Calculated properties

Q: What does r2SCAN give for AuBe5-type UNi₅ (+4.5% biaxial strain in (111), no Poisson relaxation)?
A: The mean distance to the nearest neighbour is 2.533 Å, the shortest distance from U to its first shell of neighbours is 2.825 Å and the longest distance from U to its first shell of neighbours is 3.024 Å.

Q: What does r2SCAN give for Al4 Ni3 Pt9 (space group #38) (in the Pd₃Pt₉Al₄ lattice)?
A: The mean distance to the nearest neighbour is 2.603 Å and the mean distance from the Ni site to its first shell of neighbours is 2.753 Å.